Simulation summary

[r2SCAN meta-GGA] Ta4Ni3 [Cmmm], neutral Ni-on-Ta antisite (14-fold site), 28-atom cell: mean outward shift of the defect site's first shell of neighbours = -0.021 Å, largest shift of a host atom = 0.176 Å
[r2SCAN+D3(BJ)] monoclinic Hf₄SnSe₉Te [Cm, monoclinic], neutral Hf vacancy defect (site 3 of 4), supercell of 30 atoms (remark: doubtful: the cell, or its vacuum, may be too small for this result): mean outward shift of the defect site's first shell of neighbours = 0.141 Å, largest shift of a host atom = 0.716 Å
[r2SCAN meta-GGA] monoclinic rubidium iron selenide RbFeSe₂ [C2/c, monoclinic], neutral Se vacancy defect, supercell of 32 atoms: mean outward shift of the defect site's first shell of neighbours = 0.424 Å, largest shift of a host atom = 0.440 Å
[r2SCAN meta-GGA] orthorhombic CaSc₂SiN₄ [Cmcm, orthorhombic], neutral N vacancy defect (next to 4 Sc), supercell of 48 atoms: mean outward shift of the defect site's first shell of neighbours = 0.075 Å, largest shift of a host atom = 0.167 Å
[r2SCAN meta-GGA] cubic Lu-Ni-Cd compound LuNi₄Cd [F4̄3m, cubic], neutral Ni-on-Cd antisite defect, supercell of 24 atoms: mean outward shift of the defect site's first shell of neighbours = -0.041 Å, largest shift of a host atom = 0.105 Å
[r2SCAN meta-GGA] orthorhombic Zn₇SSe₆ [Imm2, orthorhombic], neutral Zn vacancy defect (site 4 of 4), supercell of 28 atoms: mean outward shift of the defect site's first shell of neighbours = -0.108 Å, largest shift of a host atom = 0.170 Å
[GGA-PBEsol] tetragonal gold gallium telluride AuGa₅Te₈ [P4̄2m, tetragonal], neutral Ga-on-Te antisite defect (next to 1 Au and 2 Ga), supercell of 28 atoms: mean outward shift of the defect site's first shell of neighbours = -0.025 Å, largest shift of a host atom = 0.151 Å
[r2SCAN meta-GGA] tetragonal Zr-Ru-Pd compound Zr₂RuPd [P4/mmm, tetragonal], neutral Ru vacancy defect, supercell of 32 atoms: mean outward shift of the defect site's first shell of neighbours = -0.043 Å, largest shift of a host atom = 0.048 Å
[r2SCAN meta-GGA] Ta2TiC2Si [I4mm], neutral Ta vacancy (5-fold site), 30-atom cell: mean outward shift of the defect site's first shell of neighbours = 0.064 Å, largest shift of a host atom = 0.701 Å
[r2SCAN meta-GGA] cubic perovskite cesium calcium hydride, neutral Ca vacancy defect, supercell of 40 atoms: mean outward shift of the defect site's first shell of neighbours = 0.103 Å, largest shift of a host atom = 0.103 Å
[HSE06 hybrid DFT] trigonal cadmium zinc telluride CdZn₇Te₈ [P3m1, trigonal], neutral Te vacancy defect (site 4 of 8), supercell of 48 atoms: mean outward shift of the defect site's first shell of neighbours = -0.383 Å, largest shift of a host atom = 0.684 Å
[r2SCAN meta-GGA] tetragonal Nb-W-Al compound Nb₅W₄Al [P4/mmm, tetragonal], neutral Al-on-W antisite defect (14-fold site), supercell of 40 atoms: mean outward shift of the defect site's first shell of neighbours = 0.014 Å, largest shift of a host atom = 0.062 Å